DFT (PBEsol) run on TiTaRu₂ (P4/mmm, no. 123) finished: energy of formation = -0.53 eV per atom
DFT (PBE) run on ordered Al₀.₅Ga₀.₅P (P4̄m2, no. 115), superlattice period 1 + 1 finished: elastic Debye temperature = 473.3 K